PET-OMAD-S (machine-learned potential) gives SrPdSb in P-6m2 (+2% uniaxial strain along [1-100]) a wavenumber of the lowest-lying optical phonon at the Brillouin zone centre (negative if imaginary) of 74.06 cm^-1.
GGA-PBEsol predicts that Mg2Cd3SSe4 in R3m has a wavenumber of the lowest-lying optical phonon at the Brillouin zone centre (negative if imaginary) of 24.76 cm^-1.
r²SCAN predicts that Zn2STe in R3m (+5.4% shear strain between [0001] and [1-100]) has a wavenumber of the lowest-lying optical phonon at the Brillouin zone centre (negative if imaginary) of 35.61 cm^-1.
PET-MAD-S 1.6 (machine-learned potential) gives InGaAsSb in R3m a wavenumber of the lowest-lying optical phonon at the Brillouin zone centre (negative if imaginary) of 33.77 cm^-1.
MACE-MPA-0 (machine-learned potential) predicts that Ba2VO4 in I4/mmm (biaxially strained by +1% in the (100) plane) has a wavenumber of the lowest-lying optical phonon at the Brillouin zone centre (negative if imaginary) of 86.25 cm^-1.
HSE predicts that Zn4CuGaAs in P4/mmm has a wavenumber of the lowest-lying optical phonon at the Brillouin zone centre (negative if imaginary) of 64.59 cm^-1.
GGA-PBEsol predicts that Mg2LaPtGa in I4mm has a wavenumber of the lowest-lying optical phonon at the Brillouin zone centre (negative if imaginary) of 72.70 cm^-1, a phonon-limited basal-plane resistivity at 300 K of 20.19 μΩ-cm, an e-ph resistivity at 300 K (I ∥ c) of 32.66 μΩ-cm, an electron-phonon coupling constant λ of 0.468 and an electron MFP at 300 K of 5.603 nm.
EAM (force field) predicts that FePd2Cu in P4/mmm has a wavenumber of the lowest-lying optical phonon at the Brillouin zone centre (negative if imaginary) of 101.1 cm^-1.
PET-OMat-S (machine-learned potential) predicts that ScNbCo4 in F-43m (biaxially strained by +1% in the (110) plane) has a wavenumber of the lowest-lying optical phonon at the Brillouin zone centre (negative if imaginary) of 102.7 cm^-1.
AM05 gives TiRhCuAl in F-43m a wavenumber of the lowest-lying optical phonon at the Brillouin zone centre (negative if imaginary) of 121.3 cm^-1.
GGA-PBEsol predicts that YCo4Ga in F-43m (-3% [001] uniaxial strain, lateral dimensions fixed) has a wavenumber of the lowest-lying optical phonon at the Brillouin zone centre (negative if imaginary) of 115.0 cm^-1.
PET-OMAD-S (machine-learned potential) predicts that Pb4GeS3Se2 in I4mm (in the Pb4SnS3Se2 lattice) has a wavenumber of the lowest-lying optical phonon at the Brillouin zone centre (negative if imaginary) of -102.7 cm^-1.
MACE-MPA-0 (machine-learned potential) predicts that TiNb4 in R-3m has a wavenumber of the lowest-lying optical phonon at the Brillouin zone centre (negative if imaginary) of 126.0 cm^-1.
CHGNet 0.3.0+D3(BJ) (machine-learned potential) gives W3MoS5Se3 in P3m1 a wavenumber of the lowest-lying optical phonon at the Brillouin zone centre (negative if imaginary) of 12.43 cm^-1.
Stillinger-Weber (force field) predicts that Zn3S2Se in Imm2 has a wavenumber of the lowest-lying optical phonon at the Brillouin zone centre (negative if imaginary) of 115.1 cm^-1.
HSE gives Pt5Au in P4/mmm (biaxially strained by -1.2% in the (001) plane) a wavenumber of the lowest-lying optical phonon at the Brillouin zone centre (negative if imaginary) of 37.15 cm^-1.
HSE predicts that triclinic CaGe2O5 (under biaxial strain of +2% in the (100) plane, other dimensions fixed) has a wavenumber of the lowest-lying optical phonon at the Brillouin zone centre (negative if imaginary) of 89.71 cm^-1.
BEEF-vdW gives 2H-tin disulfide (biaxially strained by -0.8% in the (10-10) plane) a wavenumber of the lowest-lying optical phonon at the Brillouin zone centre (negative if imaginary) of 187.9 cm^-1.
MACE-MPA-0 (machine-learned potential) gives W2IrPt in I4/mmm a wavenumber of the lowest-lying optical phonon at the Brillouin zone centre (negative if imaginary) of 95.18 cm^-1.
SevenNet-0 (machine-learned potential) predicts that Heusler TiCo2Al in Fm-3m (+3.6% biaxial strain in the (001) plane) has a wavenumber of the lowest-lying optical phonon at the Brillouin zone centre (negative if imaginary) of 96.11 cm^-1.
PET-MAD-S 1.6 (machine-learned potential) gives BaZn2InSn in I-4m2 a wavenumber of the lowest-lying optical phonon at the Brillouin zone centre (negative if imaginary) of 65.30 cm^-1.
GGA-PBEsol gives Ca3SbBrCl2 in P4/mmm a wavenumber of the lowest-lying optical phonon at the Brillouin zone centre (negative if imaginary) of 33.17 cm^-1, a relative permittivity ε_r (electronic contribution, averaged over directions) of 4.998 and a static refractive index n(0) averaged over directions of 2.236.
PET-OMat-S (machine-learned potential) gives YRhP in P-62m a wavenumber of the lowest-lying optical phonon at the Brillouin zone centre (negative if imaginary) of 75.33 cm^-1.
GGA-PBEsol gives BaSr5Si2O10 in Fmm2 (-2.4% biaxial strain in the (001) plane) a wavenumber of the lowest-lying optical phonon at the Brillouin zone centre (negative if imaginary) of 45.26 cm^-1, a relative permittivity ε_r (electronic contribution, averaged over directions) of 3.626 and a static refractive index n(0) averaged over directions of 1.904.